First-principles data

When SrAg2SnS4 in I222 is calculated with r2SCAN+rVV10, the incompressibility is 47 GPa.
We ran r2SCAN+rVV10 on hexagonal sodium diselenide (Na2Se2) in P63/mmc and found that its atomic volume is 24.7 Å3/atom.
When monoclinic Sc2InS4 (20-1) in C2/m is calculated with r2SCAN, the surface energy per unit area is 0.31 J/m2.
We ran r2SCAN on sodalite-type Sr4Al6O12Se and found that its formation energy from the elements is -3.24 eV per atom.
We ran r2SCAN on orthorhombic KTb2CuSe4 in Cmcm (remark: 4f moments left out) and found that its net magnetization is 0.00 μB per atom.
We ran r2SCAN on tetragonal ScMoSi in P4/nmm and found that its atomic volume is 17.2 Å3/atom.
When tetragonal SrLaFeO4 in I4mm is calculated with HSE06, the calculated electronic band gap is 3.62 eV.
When NbFeGe in Ima2 (no spin) is calculated with r2SCAN, the atomic volume is 14.0 Å3/atom.
When orthorhombic Cu2CoO3 in Pmmn is calculated with r2SCAN, the density is 6.44 g/cm^3, the formation energy with respect to competing phases is 151 meV/atom and the crystal binding energy relative to isolated atoms is 4.35 eV per atom.
When tetragonal Hf2Ga in I4/mcm is calculated with r2SCAN, the density is 12.06 g/cm^3, the formation energy with respect to competing phases is -10 meV/atom, the crystal binding energy relative to isolated atoms is 5.65 eV per atom and the density of states at the Fermi level is 0.83 per eV per atom.
We ran HSE06 on rhombohedral MgIn2N2 in R-3m and found that its calculated smallest direct band-gap energy Eg,dir is 1.19 eV.
We ran r2SCAN on rhombohedral Li3Sc5Se8 (01-12) in R-3m and found that its surface energy per unit area is 0.47 J/m2.
We ran HSE06, with r2SCAN's spin-orbit correction on monoclinic RbNbCl6 in C2/c and found that its calculated absorber energy bandgap (Eg) in the photodiode is 3.30 eV.
We ran r2SCAN on rhombohedral Dy2Fe14Al3 (12-32) in R-3m and found that its surface energy per unit area is 1.95 J/m2.
We ran HSE06 on rhombohedral ordered Hg0.5Zn0.5O in R-3m and found that its HSE06 hole complexity factor is 9.4, its mh* in the lightest direction (HSE06) is 0.87 m_0, its largest principal hole effective mass (HSE06) is 1.54 m_0, its minimum vertical separation between the two highest valence bands near the VBM (HSE06) is 0.05 eV, its assured valence-band Fermi surface complexity factor Nv*K* from HSE06 is 9.4 and its assured valence-band density of states effective mass at the HSE06 level is 5.48 m_0.
When CaSnF4 in P4/mmm is calculated with r2SCAN, the incompressibility is 83 GPa.
We ran r2SCAN on the (31-1) surface of CaY2Te4 in C2/m and found that its surface energy per unit area is 0.37 J/m2.
When the (10-1) surface of HfZrO4 in P21/c is calculated with r2SCAN, the surface energy per unit area is 1.40 J/m2.
We ran HSE06 on Ho3Au3Sb4 in I-43d (remark: 4f levels left out) and found that its calculated electronic band gap is 0.96 eV.
When La2Te in I4/mmm is calculated with r2SCAN with the coupling to phonons, the linear specific heat coefficient at the r2SCAN level is 10.16 mJ/(mol K²).
We ran r2SCAN, for the best-conducting or the mean polarisation on orthorhombic NbVW2 in Immm (remark: above a zero of ε1 at 2.37 eV that is too damped to count) and found that its first plasmon energy Ep (best-conducting or mean polarisation) is 15.30 eV.
We ran Boltzmann equation in r2SCAN on trigonal LiLuTeS in P3m1 and found that its κph anisotropy ratio (max/min, 300 K, r2SCAN-BTE) is 3.27, its smallest principal value of the lattice thermal conductivity tensor at 300 K from the Boltzmann transport equation with r²SCAN is 3.59 W/mK, its mean relative phonon linewidth at 300 K (r2SCAN) is 1.2 % and its BTE-calculated mean phonon thermal conductivity κph at 300 K using the r²SCAN functional is 9.02 W/mK.
We ran TASK on monoclinic GaAl2P3 in Cc and found that its excess of the minimum direct energy gap over Eg (DFT, TASK functional) is 0.35 eV.
When orthorhombic MgZn2Te3 in Imm2 (temperature: 900, bands: hse06, doping: 20) is calculated with r2SCAN's bands fitted to HSE06's (with spin-orbit coupling), the HSE06+SOC band gap of the bands used (negative for band overlap) is 2.27 eV.
When orthorhombic Sr3Ag4Ga4 in Immm is calculated with r2SCAN, the net magnetization is 0.00 μB per atom.
We ran r2SCAN on tetragonal Zn2SiSe4 in I-4 and found that its density is 4.84 g/cm^3, its formation energy with respect to competing phases is 25 meV/atom and its crystal binding energy relative to isolated atoms is 3.22 eV per atom.
We ran r2SCAN on orthorhombic Sr3Ga2O6 in Cmce and found that its formation energy from the elements is -2.54 eV per atom.
When monoclinic AlV3O6 in C2 is calculated with r2SCAN+U, the atomic volume is 10.6 Å3/atom.
We ran Boltzmann equation in r2SCAN+U on cubic Cr4SnS8 in F-43m (temperature: 300) and found that its mean phonon Γ/ω at 300 K (r2SCAN+U BTE) is 0.58 % and its off-diagonal share of the phonon thermal conductivity at 300 K in an r2SCAN+U BTE calculation is 1.27 %.
We ran Boltzmann equation in r2SCAN on Tl2Te3 in C2/c and found that its average phonon linewidth-to-frequency ratio at 300 K from the Boltzmann transport equation with r2SCAN is 17.70 %.
When orthorhombic AuPb4 in Ccce is calculated with r2SCAN, the density is 11.69 g/cm^3, the formation energy with respect to competing phases is 9 meV/atom, the crystal binding energy relative to isolated atoms is 2.99 eV per atom and the density of states at the Fermi level is 0.47 per eV per atom.
We ran Boltzmann equation in r2SCAN+U on Cu3ZnW4O16 in P1 and found that its off-diagonal share of the phonon thermal conductivity at 300 K in an r2SCAN+U BTE calculation is 12.00 % and its mean phonon Γ/ω at 300 K (r2SCAN+U BTE) is 2.10 %.